Calculated properties

Ti$_2$CN (I4$_1$/amd, no. 141), Fe interstitial, atomically ordered alloy by RPBE on r2SCAN geometries -> atomic magnetic moment of iron 0.66 μ_B